First-principles data

Calculations on monoclinic Cs2Ag2SiGeO6 (C2, #5) with GGA-PBEsol yield an effective mass of electrons of 0.42 m0.
In the lab, Cu2O (Pn-3m) shows an electron mass of 0.96 m_e. Calculations on cuprite Cu2O with r²SCAN yield an effective mass of electrons of 0.92 m0.